DFT results

Task: estimate the PBEsol ΔSCF on r2SCAN+rVV10 geometries result for a C atom (in a molecule with no bond to the surface; bonded to 3 H and C; one of 3 alike) of intact adsorbed AsEt3 on (101) face of alpha-cristobalite SiO2 carrying 4.9 hydroxyls per square nanometre as single silanols (surface coverage 0.61 nm⁻²) (remark: its lab check passed, but had no case like this).
Answer: C 1s BE (vs. E_vac of the adsorbate-free surface, one-point calibration to experiment) 290.11 eV

Q: What does r2SCAN ΔSCF on r2SCAN+rVV10 geometries give for a C atom (in C4H10Ga; bonded to 2 H, C and Ga; C-C 1.53 Å, C-Ga 1.99 Å) of the adsorbed product of the step O-H* + GaEt3 → O-GaEt2* + C2H6 on hydroxylated β-Ga2O3(010) surface with 5.8 terminal and 5.8 bridging OH groups per nm² (surface coverage 0.73 nm⁻²) (remark: its lab check passed, but had no case like this; the product may have lower forms)?
A: The C 1s BE (vs. E_vac of the adsorbate-free surface, one-point calibration to experiment) is 289.02 eV.

Q: What does HSE06 ΔSCF on r2SCAN+rVV10 geometries give for a C atom (bonded to 3 H and C; 3.8 Å above the adsorbate-free surface's top heavy atom; one of 2 alike) of intact adsorbed SiH3(NiPr2) on clean m-HfO2(-111) (surface coverage 0.76 nm⁻²) (remark: its lab check passed, but had no case like this; at best metastable, as a reacted form is lower)?
A: The C 1s BE (vs. E_vac of the adsorbate-free surface, one-point calibration to experiment) is 289.72 eV.

Q: What does r2SCAN ΔSCF on r2SCAN+rVV10 geometries give for a C atom (bonded to 2 H and C, and to Ga of the surface) of intact adsorbed C2H4 on bare GaN(10-10) surface (surface coverage 1.01 nm⁻²) (remark: its lab check passed, but had no case like this)?
A: The C 1s BE (vs. E_vac of the adsorbate-free surface, one-point calibration to experiment) is 288.47 eV.

Task: estimate the r2SCAN ΔSCF on r2SCAN+rVV10 geometries result for a surface C atom (bonded to H and 3 Si; level with the adsorbate-free surface's top heavy atom) beside reacted H2O (split into OH (on Si) and H (on C)) on adsorbate-free 4H-SiC(11-20) surface (surface coverage 0.93 nm⁻²) (remark: other products may be lower).
Answer: C 1s BE (vs. E_vac of the adsorbate-free surface, one-point calibration to experiment) 288.77 eV, C 1s chemical shift referenced to the substrate's own C 1s line 0.96 eV, initial-state part of BE(C 1s) − BE(substrate C 1s) 0.70 eV and final-state contribution to the C 1s core-level shift relative to the substrate peak 0.26 eV

Q: What does PBEsol ΔSCF on r2SCAN+rVV10 geometries give for a C atom (in C2H6Al; bonded to 3 H and Al; one of 2 alike) of the adsorbed product of the step AlMe3 → AlMe2* + Me* on clean Cu(111) surface (surface coverage 1.14 nm⁻²) (remark: its lab check passed, but had no case like this; the product may have lower forms)?
A: The C 1s core-level binding energy relative to EF (calibrated against one experimental peak) is 283.12 eV.

Q: What does HSE06 ΔSCF on r2SCAN+rVV10 geometries give for a C atom (bonded to 3 H and C) of intact adsorbed EtOH on bare wurtzite ZnO(10-10) (coverage 0.75 per nm²)?
A: The C 1s BE (vs. E_vac of the adsorbate-free surface, one-point calibration to experiment) is 290.31 eV.

Task: estimate the PBEsol ΔSCF on r2SCAN+rVV10 geometries result for a C atom (in C2H6In; bonded to 3 H and In; one of 2 alike) of the adsorbed product of the step InMe3 → InMe2* + Me* on clean Ge(100)-p(2×2) with buckled dimers (surface coverage 0.78 nm⁻²) (remark: its lab check passed, but had no case like this; the product may have lower forms).
Answer: C 1s BE (vs. E_vac of the adsorbate-free surface, one-point calibration to experiment) 287.98 eV

Q: What does PBEsol ΔSCF on r2SCAN+rVV10 geometries give for a C atom (bonded to 3 H and C; C-C 1.53 Å; one of 2 alike) of intact adsorbed AlEt3 on bare W(110) (coverage 0.88 per nm²) (remark: its lab check passed, but had no case like this; at best metastable, as a reacted form is lower)?
A: The C 1s core-level binding energy relative to EF (calibrated against one experimental peak) is 284.63 eV.

Q: What does HSE06 ΔSCF on r2SCAN+rVV10 geometries give for a C atom (bonded to 3 H and C; one of 2 alike) of intact adsorbed ZnEt2 on clean amorphous Al2O3 surface (surface coverage 0.90 nm⁻²) (remark: its lab check passed, but had no case like this; one small patch, and a learned potential made the glass; at best metastable, as a reacted form is lower; a bond of the surface opens)?
A: The C 1s BE (vs. E_vac of the adsorbate-free surface, one-point calibration to experiment) is 289.71 eV.

Task: estimate the r2SCAN ΔSCF on r2SCAN+rVV10 geometries result for a C atom (in a molecule with no bond to the surface; bonded to N and 2 C) of intact adsorbed aniline on Ru(0001) with 1 ML of H in fcc sites (surface coverage 0.99 nm⁻²) (remark: its lab check passed, but had no case like this; a charge-transfer final state, so the main line may lie higher).
Answer: C 1s core-level binding energy relative to EF (calibrated against one experimental peak) 285.27 eV

Q: What does HSE06 ΔSCF on r2SCAN+rVV10 geometries give for a C atom (in a molecule with no bond to the surface; bonded to 3 H and C) of intact adsorbed EtOH on Si3N4 (amorphous, 4.3 NH2 + 4.3 NH per nm²) (surface coverage 0.86 nm⁻²) (remark: its lab check passed, but had no case like this; one small patch, and a learned potential made the glass; the surface is metastable, as it has a lower form)?
A: The C 1s BE (vs. E_vac of the adsorbate-free surface, one-point calibration to experiment) is 289.32 eV.

Task: estimate the HSE06 ΔSCF on r2SCAN+rVV10 geometries result for a C atom (in C4H12NSi; bonded to 2 H, N and C; one of 2 alike) of the adsorbed product of the step O-H* + SiH2(NEt2)2 → O-SiH2(NEt2)* + HNEt2 on hydroxylated anatase TiO2(001), with 4.7 terminal OH per nm² (coverage 0.78 per nm²) (remark: its lab check passed, but had no case like this; the real surface's full reconstruction is left out; the product may have lower forms).
Answer: C 1s BE (vs. E_vac of the adsorbate-free surface, one-point calibration to experiment) 290.67 eV

Task: estimate the HSE06 ΔSCF on r2SCAN+rVV10 geometries result for a C atom (in C12H10Co2O6; bonded to O and Co; one of 3 alike) of reacted dicobalt hexacarbonyl tert-butylacetylene (rearranged) on bare AlN(10-10) (coverage 0.59 per nm²) (remark: its lab check passed, but had no case like this; other products may be lower; less sure, as electrons probably drifted into a level that the hole pulls down).
Answer: C 1s BE (vs. E_vac of the adsorbate-free surface, one-point calibration to experiment) 292.84 eV

Task: estimate the RPBE ΔSCF on r2SCAN+rVV10 geometries result for a C atom (bonded to H, C and 2 Co, and to Ti of the surface) of intact adsorbed dicobalt hexacarbonyl tert-butylacetylene on clean C54-TiSi2(001) (surface coverage 0.64 nm⁻²) (remark: its lab check passed, but had no case like this; the thin slab distorts; the surface is metastable, as it has a lower form; partly dissociated, with a bond stretched by over 18%).
Answer: C 1s core-level binding energy relative to EF (calibrated against one experimental peak) 283.57 eV

Task: estimate the r2SCAN ΔSCF on r2SCAN+rVV10 geometries result for a C atom (in CH3Ga; bonded to 3 H and Ga) of reacted GaMe3 (split into CH3Ga (on Pd) and 2 × CH3 (on Pd)) on bare Pd(111) (coverage 0.95 per nm²) (remark: its lab check passed, but had no case like this; other products may be lower).
Answer: C 1s core-level binding energy relative to EF (calibrated against one experimental peak) 283.56 eV